First-principles data

According to r²SCAN, c-Ge (Fd-3m) at a substitutional Cd doping level of 6.8×10²⁰ cm⁻³ (atomic fraction 1.56%) (periodic array of neutral dopants, at the undoped r2SCAN lattice) (remark: not checked against measurements) has a calculated ΔE$_{g}$ from dopant-induced strain only of -0.023 eV.